Within r2SCAN molecular dynamics, the recoil ejection of S from the surface of initially bare Cu(111), then modified (added S: 1.5 per nm²) (kick along the outward normal to the S atom, which has 3 S-Cu bonds to the surface and is outermost, 0.66 nm² cell at 0 K, one trajectory after a recoil of 5.005 eV) is found to have a S kinetic energy perpendicular to the surface at 9.82 fs of 3.94 eV, a S kinetic energy perpendicular to the surface at 22.25 fs of 2.18 eV, a S kinetic energy perpendicular to the surface at 39.49 fs of 1.12 eV, a S kinetic energy perpendicular to the surface at 63.18 fs of 0.53 eV and a S kinetic energy perpendicular to the surface at 92.91 fs of 0.26 eV.
A surface Hf atom (bonded to 5 O, and to O of the adsorbate; 1.9 Å below the adsorbate-free surface's top heavy atom) beside reacted MeOH (split into CH3O (on Hf) and H (on O)) on HfO2 (amorphous, bare surface) (adsorbed at a surface density of 0.84 × 10¹⁴ per cm²) was studied in PBEsol ΔSCF on r2SCAN+rVV10 geometries (remark: its lab check passed, but had no case like this; one small patch, and a learned potential made the glass; its calibration, in a metal, may not carry over; other products may be lower; less sure for a transition metal in a compound), where its BE(Hf 4f7/2) relative to E_vac of the surface prior to adsorption (single-line experimental calibration) equals 21.04 eV.
Within HSE06-D3(BJ)//r2SCAN+rVV10, the reaction O-H* + O-Ta(OEt)4* → (O)2Ta(OEt)3* + EtOH (later ligand exchange; following O-H* + Ta(OEt)5 → O-Ta(OEt)4* + EtOH; the grafted Ta is bonded to one O and one OH of the surface) on amorphous SiO2 with 4.1 OH per nm² (1.45 nm² cell) (remark: one patch of a glass that a learned potential made) is found to have a post-reaction slab LUMO (vs. vacuum, any volatile product removed) of -1.26 eV.
Within HSE06 on r2SCAN geometries, an O atom (bonded to 4 In at 2.20 to 2.25 Å) in amorphous In-Zn-O with In:Zn = 5:1 (undefected host, quenched structure no. 3) (remark: such values missed their lab check; a learned potential made the glass) is found to have an oxygen-17 quadrupolar coupling C_Q of -2.59 MHz.